Simulation summary

Compound	Space group	Theory	Average distance from Au to its 4 nearest neighbors [Å]
Ag₃Au₃TaNbS₈	C222, orthorhombic	DFT (r2SCAN)	2.506